Simulation summary

- PbZrO3 (Pbam), As on O's site, on the 4e site with 2 Zr + 2 Pb neighbours at a mean 2.33 Å: r²SCAN (remark: this charge state isn't settled) Bader charge on As for defect charge state q = +7 2.22 e, Bader charge on As for defect charge state q = +5 1.37 e, Bader charge on As for defect charge state q = +4 1.09 e, Bader charge on As for defect charge state q = -1 -1.20 e